[HISS] Hf2MnIr (space group Fm-3m), neutral Mn vacancy, 32-atom cell: electronic density of states near the Fermi level (within about 0.4 eV) = 0.163 states/eV per atom
[rVV10] TaW2VS8 (space group P3m1): electronic density of states near the Fermi level (within about 0.4 eV) = 0.291 states/eV per atom, spin polarisation near the Fermi level = -18.09 %, largest on-site spin moment = 0.800 μB
[HSE12s] Ti5Pd (space group P4/mmm), (110) surface, 6.1 Å film: theoretical band gap = 0.00 eV
[DFT (PBEsol)] β-Ta2N, germanium incorporated on the tantalum sublattice, 16.7% Ge-doped: electronic density of states near the Fermi level (within about 0.4 eV) = 0.375 states/eV per atom